Simulation summary

## HfO2 [Pca21], Si on Hf's site next to Ta on Hf's site, charge -2, spin 1/2, about C1 symmetry, nucleus: Hf with 7 O at 2.05 to 2.30 Å, 3.47 Å from the atom with the most spin
DD-PBE0 on HSE06 geometries results
remark: hardly checked against measurements for such a metal; the electron may be partly the host's own; the isotropic part lacks core polarization
Hf-177 isotropic HFCC: 11.8 MHz
dipolar ¹⁷⁷Hf hyperfine coupling constant T (A∥ = a$_{iso}$ + 2T): -0.27 MHz